{"compound": "wurtzite gallium nitride", "system": "Hg replacing Ga (Hg_Ga), charge 0, spin 1/2, about Cs symmetry, nucleus: Ga with 4 N at 1.94 to 1.95 Å, 3.51 Å from the atom with the most spin", "method": "DD-PBE0 on HSE06 geometries", "remark": "the isotropic part lacks core polarization", "isotropic hyperfine parameter a(⁶⁹Ga) [MHz]": -11.9, "b(⁶⁹Ga) (axial hf term, A∥ = a + 2b) [MHz]": 0.37}